hexagonal Zr₃Pt₂AuAl₃ [P6̄2m] by r²SCAN -> ⟨q_Bader⟩(Zr) 1.71 e, ⟨q_Bader⟩(Pt) -3.23 e, ⟨q_Bader⟩(Au) -3.34 e, ⟨q_Bader⟩(Al) 1.55 e
cubic Ca₇Y [Fm3̄m] by r²SCAN -> ⟨q_Bader⟩(Ca) 0.64 e, ⟨q_Bader⟩(Y) -4.49 e